Calculated properties

clean Ru(0001), reaction Hf(NO3)4 → HfN4O12* (with its ring open) at a full inhibitor layer of acetic acid (bound by AcOH → C2H3O2* + ½ H2; 7.6 per nm²), less one molecule per cell,, supercell area 1.57 nm², p_gas = 10 Pa by transition-state theory on r2SCAN+rVV10 (remark: not checked against measurements; from a constrained structure, not a true saddle; the adsorbed precursor is ionized, so this holds only at about one per cell; the top may be a constrained point on the way into the layer; with estimated vibrations) -> log10(net TOF / s⁻¹) at 150 °C, without competing reactions 3.2, log10(net TOF / s⁻¹) at 250 °C, without competing reactions 2.3, log10(net TOF / s⁻¹) at 350 °C, without competing reactions 1.7
Ru(0001) (bare) vs. AlN(0001) (top Al sites: 3/4 NH₂, 1/4 NH₃), initial uptake of dicarbonyl(cyclopentadienyl)(ethyl)ruthenium with no inhibitor, 10 Pa precursor partial pressure by transition-state theory on rev-vdW-DF2//r2SCAN+rVV10 (no better than guessing on published processes) (remark: this method missed its lab check on sticking probabilities; first steps on ideal surfaces, not a film's selectivity; this approach missed its lab check on selectivity; uptake on AlN may be too low; uptake on Ru(0001) may be too high) -> log10 of the uptake rate ratio of Ru(0001) to AlN at 150 °C 24.6, log10 of the uptake rate ratio of Ru(0001) to AlN at 250 °C 20.7, log10 of the uptake rate ratio of Ru(0001) to AlN at 350 °C 18.0